DFT results

[rev-vdW-DF2] the reaction Ru(C2H5)Cp(CO)2* → Ru(C2H5)Cp(CO)* + CO* on Ru(0001) precovered with 5.0 O per nm², 1.59 nm² cell: Ru-C distance in the transition state (breaking bond) = 2.54 Å, magnitude of the transition state's imaginary frequency (rigid slab) = 112 cm-1, net Bader charge on the adsorbate in the transition state = -0.43 e, zero-point correction to the forward barrier = -0.01 eV
[rev-vdW-DF2] reaction Ru(chd)(CO)* → Ru(CO)* + chd* on Al/Ru-terminated RuAl(110), chd: 1,3-cyclohexadiene (remark: the saddle has no imaginary mode on a rigid slab; close to its periodic image, so may depend on the cell's size; DFT didn't follow the whole path): Ru-C distance in the transition state (breaking bond) = 2.90 Å, net Bader charge on the adsorbate in the transition state = -1.71 e, zero-point correction to the forward barrier = -0.01 eV